Simulation summary

Formula & Space group & Case & Method & Result \\
\hline
PtYb & Pm$\bar{3}$m & - & r2SCAN+rVV10 & average DOS within approximately ±0.2 eV of the Fermi level 0.210 states/eV per atom; average electron speed at the Fermi level 3.003 10⁵ m/s \\
AgAl$_{3}$Co$_{3}$Cu & P4mm & - & r2SCAN+rVV10 & average DOS within approximately ±0.2 eV of the Fermi level 0.430 states/eV per atom; spin polarisation in the vicinity of the Fermi level -42.75 %; maximum local spin moment 1.932 Bohr magnetons \\
As$_{2}$Ga$_{4}$In$_{3}$P$_{5}$ & R3m & -3% equibiaxial strain in (0001) & HSE & theoretical E$_{gap}$ 1.0 eV \\
K2NaLaF6 & P4/mcc & - & MS1 & theoretical E$_{gap}$ 5.4 eV \\